First-principles data

With r2SCAN meta-GGA, we obtain for CaInP in P3m1 an electron effective mass m* of 0.34 m₀.
With r2SCAN meta-GGA, we obtain for In3N6Sc2Y in C2/m (remark: doubtful) an electron effective mass m* of 0.69 m₀.
With TASK, we obtain for C4CdN8Sr3 in R-3m an electron effective mass m* of 0.61 m₀.
Calculations on CdLiNaSnTe4 in I-4 with r2SCAN+SOC (remark: doubtful) yield an electron effective mass m* of 0.28 m₀.
With r2SCAN meta-GGA, we obtain for RbTlTeSe4 in Cm an electron effective mass m* of 0.33 m₀.
With r2SCAN meta-GGA, we obtain for AlGaSb5Y3 in R3m an electron effective mass m* of 0.07 m₀.
Calculations on ILaPt in P-3m1 with MGGAC yield an electron effective mass m* of 1.55 m₀.
With WC, we obtain for Cu2AlBSe4 in I-4 an electron effective mass m* of 0.13 m₀.
Calculations on CdZn3SeTe3 in R3m with r2SCAN meta-GGA yield an electron effective mass m* of 0.11 m₀.
Calculations on CaZrSn2O7 in C2 with r2SCAN meta-GGA yield an electron effective mass m* of 0.49 m₀.
With DFT-LDA, we obtain for Ca2In2O5 in I-42m an electron effective mass m* of 0.30 m₀.
Calculations on Cd4Pb2Se3STe2 in C2 with DFT (PBEsol) yield an electron effective mass m* of 0.30 m₀.
Calculations on CsRbSe in P42/mmc with r2SCAN meta-GGA yield an electron effective mass m* of 0.34 m₀.
Calculations on ordered InTe0.25S0.75 in Pm with DFT (PBEsol) yield an electron effective mass m* of 0.30 m₀.
With r2SCAN meta-GGA, we obtain for Br3ClCsOV in P1 (remark: doubtful) an electron effective mass m* of 3.91 m₀.
With r2SCAN meta-GGA, we obtain for AlLuN4Sc2 in R3m an electron effective mass m* of 0.28 m₀.